Computed values

With HSE06-D3(BJ)//r2SCAN+rVV10 with a CCSD(T) cluster correction, we obtain for the etch step (*O)2SiF2 + FNO(g) → (*O)SiF3 + *ONO (FNO breaking the Si-O back bond) on α-quartz SiO2(0001) with a geminal silanol density of 9.7 nm⁻² (lateral cell size: 1.44 nm²) (remark: r2SCAN+rVV10 missed its lab check on barriers; a lower path may exist) an intrinsic activation barrier (referenced to the adsorbed reactants) of 1.07 eV, an energy of the transition state with respect to the infinitely separated reactants of 0.72 eV and an E_a,rev of 0.21 eV.